Calculated properties

Compound  Space group  Case  Functional  Result
antiperovskite Y3SnC  -  -  DFT-r2SCAN  net spin moment 0.00 μB per atom
Tm2Pt  Pnma  (0 0 1) surface plane  DFT-r2SCAN  r²SCAN adsorption energy of H -0.83 eV; r2SCAN-calculated adsorption energy E_ads for CO -2.684 eV; ΔE(H*) − ΔE(CO*) computed with r2SCAN 1.86 eV